Q: What does PBEsol give for TaScO4 (Cmc21)?
A: The length of lattice vector a is 3.718 angstrom, the unit-cell edge length b is 15.71 angstrom, the lattice constant c is 5.199 angstrom, the mass per unit volume is 6.339 g/cm³ and the average nearest-neighbor distance is 1.957 angstrom.

Q: What does PBEsol give for Ge3Si (R3m) ((11-20)-plane biaxial strain: -2.4%)?
A: The length of lattice vector a is 3.918 angstrom, the lattice constant c is 18.98 angstrom, the mass per unit volume is 4.768 g/cm³, the average nearest-neighbor distance is 2.379 angstrom, the shortest Si–neighbor distance in the first coordination shell is 2.365 angstrom and the maximum first-shell bond length around silicon is 2.410 angstrom.